Simulation summary

crystal & symmetry & case & experiment & method & remark & result \\
\hline
KSnSb & R-3m & temperature: 300, bands: hse06, carriers: electrons, doping: 19 & - & strained cells' levels (r²SCAN, without spin-orbit coupling) & - & electrons' deformation potential 2.4 eV \\
tetragonal Cd$_{2}$BaAs$_{2}$ & I4/mmm & start: HSE06 & - & G0W0@HSE06 with spin-orbit coupling & - & margin of the class by G0W0 0.70 eV; inversion energy by G0W0 (negative if inverted) 0.70 eV \\
Sr2HgSn & Fm-3m & temperature: 600, bands: hse06, carriers: holes, doping: 19 & - & r²SCAN's bands fitted to HSE06's (with spin-orbit coupling) & - & band gap of the bands used, in HSE06 with spin-orbit coupling 0.06 eV \\
orthorhombic ScZnCsS$_{3}$ & Cmcm & - & - & HSE06 & - & calculated least direct gap 3.25 eV \\
Tm(OH)2Cl & Pnma & - & - & r²SCAN+D4 & - & lattice thermal conductivity in r2SCAN with dispersion forces at 300 K in the best direction 8.6 W/(m K) \\
Mg2TiN2 & P-3m1 & - & - & r²SCAN+rVV10 & - & magnetic moment 0.00 μB per atom \\
AlSb & Pbam & temperature: 300 & AlSb (F-43m): thermal conductivity 0.6 W/(cm K) (298 K, lattice part) & r²SCAN+rVV10 & - & lattice thermal conductivity in its best direction at 300 K by the Boltzmann equation in r2SCAN 24.80 W/(m K); mean lattice thermal conductivity with one isotope of each element at 300 K by the Boltzmann equation in r2SCAN 18.93 W/(m K); share of the heat-carrying phonons' scattering that is by four-phonon collisions at 300 K by the Boltzmann equation in r2SCAN 15.1 %; free path beyond which half of the heat is carried at 300 K by the Boltzmann equation in r2SCAN 127.8 nm; lattice thermal conductivity along a at 300 K by the Boltzmann equation in r2SCAN 15.47 W/(m K); lattice thermal conductivity along b at 300 K by the Boltzmann equation in r2SCAN 15.30 W/(m K) \\
rhombohedral CoBO$_{3}$ & R$\bar{3}$c & wavelength: 193 & - & HSE06 with independent particles, at long wavelengths & - & long-wave refractive index by independent particles on HSE06's bands 2.13; long-wave birefringence by independent particles on HSE06's bands 0.079 \\
orthorhombic AlTbB$_{4}$ & Cmmm & - & - & r2SCAN & 4f moments left out & magnetic moment 0.00 μB per atom \\
cubic Ti$_{4}$N$_{3}$ & Pm$\bar{3}$m & - & - & r2SCAN & - & largest atomic moment 0.24 μB; magnetisation 0.19 T; size of the spin polarisation at Fermi level 19 %; lead of parallel spins over the best other order 6 meV per magnetic atom \\
tetragonal PdNa$_{2}$H$_{2}$ & I4/mmm & spin-orbit: if heavy & - & r2SCAN & - & resistivity at 300 K of a square wire 8 nm wide in r2SCAN, with any correction for spin-orbit coupling 65.1 μΩ cm \\
rhombohedral Ti$_{6}$ScB$_{4}$N$_{5}$ & R3m & - & - & PBEsol & - & bulk modulus 276 GPa \\
cubic Ti$_{4}$Hg$_{3}$BaO$_{12}$ & Im$\bar{3}$ & - & - & r2SCAN & - & density 7.97 g/cm³; cohesive energy 5.22 eV/atom \\
Sr2Pb & P63/mmc & (10-11) surface & - & r2SCAN & - & surface energy 0.60 J/m² \\
orthorhombic GaNi$_{2}$O$_{4}$ & Pmma & - & - & r2SCAN & the magnetic order is undecided & largest atomic moment 1.61 μB; magnetisation 0.06 T; lead of parallel spins over the best other order -7 meV per magnetic atom \\
triclinic Ti$_{3}$Mg$_{4}$O$_{10}$ & P$\bar{1}$ & - & - & r2SCAN & - & formation energy -3.19 eV per atom \\
cubic ZnNi$_{2}$Nb & Fm$\bar{3}$m & - & - & r2SCAN & - & bulk modulus 196 GPa \\
Sr2LaAuO6 & P21/c & element: Au & - & a learned potential, harmonic, on a structure that the potential relaxed and DFT didn't & - & lowest optical phonon at Γ (negative if imaginary) by a learned potential 73 cm⁻¹; highest phonon at Γ without the LO shift by a learned potential 683 cm⁻¹; lowest phonon among the waves that double the cell (negative if imaginary) by a learned potential 36 cm⁻¹; most imaginary phonon (negative, or 0 if there is none) by a learned potential 0 cm⁻¹; top of the phonon spectrum by a learned potential 717 cm⁻¹; mean phonon frequency by a learned potential 299 cm⁻¹ \\
tetragonal ordered Mg$_{0.2}$Cd$_{0.8}$S(210) & I$\bar{4}$ & - & - & r²SCAN+rVV10 & - & surface energy 0.62 J/m² \\
tetragonal BiInLiNa & P4/nmm & - & - & r2SCAN & - & formation energy -0.38 eV per atom \\
monoclinic ThGa$_{4}$SrN$_{6}$ & Cm & - & - & PBEsol & - & volume 13.8 Å³ per atom \\
orthorhombic AlBe$_{4}$AsSe$_{4}$ & Cmc2$_{1}$ & - & - & HSE06 & - & formation energy -0.83 eV per atom \\
orthorhombic Ni$_{2}$Mg$_{2}$H$_{3}$ & Cmmm & - & - & PBEsol & - & density 4.60 g/cm³; energy above competing phases 79 meV/atom; states at Fermi level 0.20 per eV per atom \\
hexagonal Ca$_{2}$BaPN & P6$_{3}$/mmc & - & - & r2SCAN & - & density 3.69 g/cm³; energy above competing phases 69 meV/atom; cohesive energy 3.96 eV/atom \\
SnGeO4 & Cmmm & temperature: 300 & - & r2SCAN & - & lattice thermal conductivity along c at 300 K by the Boltzmann equation in r2SCAN 37.63 W/(m K) \\
CaPt2Si2 & I4/mmm & - & - & r2SCAN & - & density 8.99 g/cm³; cohesive energy 5.49 eV/atom; states at Fermi level 0.376 per eV per atom \\
rhombohedral W$_{4}$ZrY$_{7}$N$_{16}$(01$\bar{1}$5) & R$\bar{3}$m & - & - & r2SCAN & - & surface energy 1.32 J/m² \\
Ca6RuBi2 & P21/c & (101) surface & - & r2SCAN & - & work function 2.77 eV \\
Ga$_{2}$Ca$_{3}$Si$_{3}$O$_{12}$ garnet & - & - & - & r2SCAN & - & electrons' distance to the next band at their edge 0.99 eV; holes' least distance to the next band, among the states near their edge 0.00 eV; hole mass in the lightest direction 7.41 mₑ; hole mass in the heaviest direction 7.41 mₑ; distance from the holes' edge to the other spin's 0.00 eV; holes' distance to the next band at their edge 0.00 eV \\
SmNi2P2 & I4/mmm & - & - & r2SCAN & - & plasma energy in r2SCAN 4.46 eV; resistivity at 300 K of a square wire 8 nm wide in r2SCAN 25.4 μΩ cm; phonon-limited resistivity at 77 K by Ziman's formula in r2SCAN 2.42 μΩ cm; Drude lifetime of the electrons at 300 K in r2SCAN 14.2 fs; rise of the phonon-limited resistivity with temperature at 300 K in r2SCAN 0.376 % per K; ratio of the highest to the lowest resistivity by direction in r2SCAN 1.65 \\
Ni2B & I4/mcm & (111) surface, no spin & - & r2SCAN & - & work function 4.95 eV \\
pseudobrookite ferric titanate & - & - & - & r²SCAN+U, with HSE06's ε∞ & - & static dielectric constant 22.4 \\